Computed values

Formula, System, Theory, ¹⁴N NQCC [MHz], Voronoi atomic spin population ρ [electrons]
w-aluminum nitride, "beryllium at the aluminum position adjacent to calcium at the aluminum position, charge -1, spin 1/2, about C1 symmetry, nucleus: N with 1 Be at 1.80 Å and 3 Al at 1.88 to 1.89 Å, 2.62 Å from the atom with the most spin", r2SCAN on HSE06 geometries, 0.63, 0.120